wurtzite GaN (P63mc), substitutional phosphorus on the nitrogen site paired with a beryllium interstitial, charge +1, spin 1/2, about Cs symmetry, nucleus: P with 1 Be at 2.09 Å and 4 Ga at 2.24 to 2.26 Å, part of the defect, 2.09 Å from the atom with the most spin
functional: r2SCAN on HSE06 geometries
remark: this charge is never the stable one; the isotropic part lacks core polarization
isotropic ³¹P hyperfine coupling a: 69.4 MHz
axial ³¹P hyperfine coupling b (A∥ = a + 2b): 5.59 MHz

zinc-blende GaP, substitutional oxygen on the phosphorus site paired with substitutional sulfur on the phosphorus site, charge +1, spin 1/2, about Cs symmetry, nucleus: P with 4 Ga at 2.34 to 2.37 Å, 6.03 Å from the atom with the most spin
functional: r2SCAN on HSE06 geometries
remark: this charge is never the stable one; the isotropic part lacks core polarization
isotropic ³¹P hyperfine coupling a: 24.0 MHz
axial ³¹P hyperfine coupling b (A∥ = a + 2b): 4.37 MHz

zinc-blende InP (F-43m), substitutional oxygen on the phosphorus site paired with an indium vacancy defect, charge -1, spin 1/2, about Cs symmetry, nucleus: P with 3 In at 2.51 to 2.53 Å, 3.98 Å from the atom with the most spin, mean of 2 alike
functional: r2SCAN on HSE06 geometries
remark: the isotropic part lacks core polarization
isotropic ³¹P hyperfine coupling a: 80.8 MHz
axial ³¹P hyperfine coupling b (A∥ = a + 2b): 9.81 MHz